Task: estimate the PBEsol+D3(BJ) result for the (0001) face of Cu3 In1 in P6_3/mmc (6.4 Å film) (remark: doubtful: it includes the strain energy of another functional's geometry).
Answer: surface formation energy 2.0 J/m2

Task: estimate the PBEsol result for Pd3 Si1 in I-4.
Answer: elastic modulus C33 269.2 GPa, elastic modulus C44 51.03 GPa and Poisson's ratio (Voigt–Reuss–Hill average) 0.410

Q: What does SG4 give for a neutral Hf interstitial in HfZr6In in P4/mmm (32-atom cell, from the pure elements) (remark: doubtful: it includes the strain energy of another functional's geometry)?
A: The formation energy is 2.9 eV.

Task: estimate the r2SCAN result for the (11-20) face of As2 Pd1 Y2 in P6_3mc (4.2 Å film) (remark: doubtful: it includes the strain energy of another functional's geometry).
Answer: surface formation energy 1.2 J/m2